DFT results

[r2SCAN+rVV10] near-interface dangling-bond defect on a C atom bonded to three Si atoms, in SiO2 on the polar (0001)/(000-1) surfaces of 4H-SiC, 0.8 Å into the 4H-SiC from interface 2, the C face, (000-1), of 4H-SiC against SiO2, total charge 0, reaction: C• + NH3 → C-NH2 + H (remark: one path at one site in one model; not checked against measurements): barrier for the forward reaction = 1.84 eV, barrier height for the reverse reaction = 0.71 eV, reaction energy, ΔE = 1.13 eV